When migration of the sulfur interstitial in Al3Sc (Pm-3m) (rate-limiting transition state for 3D diffusion, S with 3 Al and 2 Sc neighbors) is calculated with r²SCAN, the minimum S-Al distance is 2.12 Å, the minimum S-Sc distance is 2.40 Å, the d(S–nearest ideal Al site) is 1.50 Å and the sulfur hopping distance is 2.23 Å.